First-principles data

compound; symmetry; system; functional; remark; result
gaseous TaF5(AsH3)⁻; -; doublet, anion of: (arsine)pentafluorotantalum; ωB97X-D3(BJ); -; "net Hirshfeld charge on the Ta atom 0.51 e; lowest net atomic charge on F from Hirshfeld population analysis -0.36 e; maximum Hirshfeld partial charge among the F atoms -0.29 e; Hirshfeld charge on the arsine ligand 0.10 e; unpaired spin population on tantalum from Hirshfeld analysis 0.69; lowest spin population on an individual fluorine atom from Hirshfeld analysis 0.01"
TiSi2 (titanium disilicide); #70; Pt(Ti), with a the shortest axis and c the longest; RPBE + defect scattering theory; not checked against measurements; average residual resistivity per at.% over crystal directions, dilute limit 36.5 μΩ cm per at.%
reaction Rh(MeCp)(chd)(g) + 33/2 H2(g) → Rh(s) + 12 CH4(g); -; chd: 1,3-cyclohexadiene; r2SCAN+rVV10//rev-vdW-DF2; this method missed its lab check, putting depositions too far uphill; "electronic energy change of the reaction, ΔE -14.68 eV; reaction free energy at 200 °C with each gas at 1 bar -9.85 eV; reaction free energy at 300 °C with each gas at 1 bar -9.35 eV; reaction free energy at 400 °C with each gas at 1 bar -8.79 eV"
rutile polymorph of TiO2; -; (110) film strained 50% of the way to the lattice of MoO2, space group Imma, the ideal rutile cell's axes a ≤ b, single domain at 0 K and fixed strain; r2SCAN+rVV10 with PBEsol's Born charges and ε∞; "this method missed its lab check; undoped rutile TiO2 comes out much too soft"; "orientationally averaged static dielectric constant 116; static relative permittivity along the film normal 101; static dielectric constant along a 95.9; b-axis static k value 95.9; static relative permittivity along the c axis 157"